{"compound": "K2TlInCl8", "space_group": "I-4, tetragonal", "system": "at 2 GPa", "method": "r2SCAN meta-GGA", "theoretical smallest direct gap [eV]": 3.068}
{"compound": "Ag4Cl3Br", "space_group": "I-42m", "system": "+1.5% uniaxial strain along [001]", "method": "DFT (PBEsol)", "theoretical smallest direct gap [eV]": 0.987}
{"compound": "Sr2PtPd3", "space_group": "R-3m", "method": "MACE-MPA-0 (machine-learned potential)", "volume [Å³ per atom]": 20.8}
{"compound": "Mg3Mn3Se4Te2", "space_group": "P3m1", "system": "+2% biaxial strain in the (0001) plane", "method": "PBEsol+DMFT", "remark": "not the ground state", "largest lasting moment of a d shell in the paramagnet [μB]": 4.845, "largest instantaneous moment of a d shell [μB]": 4.861}
{"compound": "Ga5N2P2As", "space_group": "R3m, rhombohedral", "system": "at the lattice parameters of Al5N2P2As", "method": "r2SCAN+SOC", "theoretical band gap [eV]": 0.00}
{"compound": "AuBiS2", "space_group": "R-3m", "system": "+1.5% biaxial strain in the (0001) plane", "method": "r2SCAN meta-GGA", "strain normal to the (0001) plane [%]": -1.030}
{"compound": "NbCu5", "space_group": "Cmmm, orthorhombic", "method": "HSE06 hybrid DFT", "density of states within about 0.2 eV of the Fermi level [states/eV per atom]": 0.263}
{"compound": "LaSc2AlN4", "space_group": "R3m, rhombohedral", "method": "DFT (PBEsol)", "bulk modulus [GPa]": 183}